Simulation summary

compound; symmetry; system; theory; remark; result
hafnium magnesium titanium antimonide (HfMgTi2Sb2); I4mm; -; DFT-LDA; doubtful: it includes the strain energy of another functional's geometry; heat of formation -0.4 eV atom⁻¹
barium cobalt nickel nitride (Ba2CoNiN2); Pmmm; -; r²SCAN; -; "density of states N(E) averaged over approximately E_F ± 0.4 eV 0.434 states/eV per atom; maximum site-projected spin moment 1.441 μB"
Cd3Hg2Se2Te3; Cm; -0.8% biaxial strain in the (001) plane; GGA-PBEsol; doubtful: it relaxed to a cell whose proportions differ from the given one's by over 8%; calculated electronic band gap 0.0 eV
RbKH2S2O6; P1; +3% axial strain in the [001] direction; GGA-PBEsol; -; effective mass of electrons 1.44 mₑ